Simulation summary

Cl₆Cs₂NaSb double perovskite | PBEsol+D3 (remark: doubtful: it includes the strain energy of another functional's geometry) | formation enthalpy -1.75 eV/atom
trigonal Al₃AsSb₂ (#156) | WC (remark: doubtful: it includes the strain energy of another functional's geometry) | formation enthalpy -0.21 eV/atom
B2 TiOs (Pm-3m) | PBEsol | formation enthalpy -0.72 eV/atom
tetragonal Ga₄Sr (#139) | r2SCAN | formation enthalpy -0.48 eV/atom